Computed values

Calculations on Mo3AlB8 [P6/mmm, No. 191] with DFT-r2SCAN yield a volume of 8.7 Å³ per atom.

Calculations on ilmenite-type AgSbO3 with DFT-r2SCAN yield a formation energy of -1.13 eV per atom.

With DFT-r2SCAN, we obtain for CuSc15O16(SeO3)8 [P1, No. 1] a bulk modulus of 93 GPa.

With r2SCAN+U+rVV10, we obtain for Ca5CuO6 [C2/m] a largest atomic moment of 0.68 μB, a magnetisation of 0.00 T and a lead of parallel spins over the best other order of -1 meV per magnetic atom.

Calculations on Y4BiTa11O36 [P-1] with r2SCANh yield a computed band gap of 3.42 eV.

Calculations on the (110) surface plane of β-PtO2 with DFT-r2SCAN yield a surface energy of 1.48 J/m².

Calculations on Sr5Ir2O9 [P321, No. 150] with DFT-HSE06 yield a computed band gap of 1.44 eV.

Calculations on GaZr4N3 [P6_3/mmc, No. 194] with DFT-r2SCAN yield a shear modulus of 120 GPa and a Young's modulus of 298 GPa.